{"formula": "Al(CH3)2* on Al/Co-terminated CoAl(110)", "xc": "rev-vdW-DF2", "remark": "some starts fell apart, so it may be short-lived", "nearest-neighbour Al_ads–Co_surf distance [angstrom]": 2.57, "minimum Al-Al bond length between adsorbate and surface [angstrom]": 2.87, "aluminum–carbon bond length in the adsorbate [angstrom]": 1.99, "carbon–hydrogen bond length in the adsorbate [angstrom]": 1.10}